First-principles data

r²SCAN molecular dynamics run on initially clean Al(100) with 3.1 O atoms added per nm², recoil ejection of O from the surface, outermost O atom with 3 O-Al bonds to the surface, 10.07 eV recoil along the outward surface normal, 1.27 nm² cell, 0 K, single trajectory finished: outward normal displacement of O at t = 57.08 fs = 3.52 Å, outward normal displacement of O at t = 71.85 fs = 4.03 Å, outward normal displacement of O at t = 88.15 fs = 4.54 Å